Calculated properties

Crystal, System, Method, Remark, Result
the gas-phase protolysis YCl3 + N2H4 → Y(NH2NH)Cl2 + HCl, -, collision-limit rate theory on CCSD(T)//ωB97X-D3(BJ), "the same calculation in ωB97M-V missed its lab check on rates; no saddle was found, and the real rate may be far lower; the pair may be trapped as a complex", "log10 k∞ at 100 °C (upper limit, k∞ in cm³ molecule⁻¹ s⁻¹) -15.5; log10 k∞ at 200 °C (upper limit, k∞ in cm³ molecule⁻¹ s⁻¹) -14.2; log10 k∞ at 300 °C (upper limit, k∞ in cm³ molecule⁻¹ s⁻¹) -13.4; log10 k∞ at 400 °C (upper limit, k∞ in cm³ molecule⁻¹ s⁻¹) -12.8"
rupture of the Hf–O linkage of Hf(OH)3-OHf(OH)3 (a molecular model of HfO2) in water on attack by HO2⁻ (whose O–O linkage stays intact), "microsolvated by 3 extra waters, 1 mol/L etchant, metal binds the entering ligand first", LC-ωPBE-D3(BJ)/SMD//B3LYP-D4, "this method missed its lab check; includes the metal's uptake of water; the metal may hold too few waters; forms with a further bridge, which can be much lower, were left out", "ΔG of INT3 vs. separated reactants (bond intact, new ligand other than H2O on the metal, 25 °C) -148.8 kJ/mol; TS4 Gibbs energy ΔG referenced to the separate reactants at 25 °C (Hf–O bond rupture) -104.1 kJ/mol; free energy of the product complex with respect to the isolated reactants at 25 °C -120.1 kJ/mol"